Computed values

Q: What does DFT (PBEsol) give for Sc2YN3 (Immm) (remark: doubtful)?
A: The lowest zone-center optical phonon frequency (negative if imaginary) is 134.7 cm-1.